DFT (r2SCAN) gives Hf_Al at the (111) CTB in Al₃Sc (#221) a μ(Hf) at the nearest site to the fault plane of 0.51 μ_B.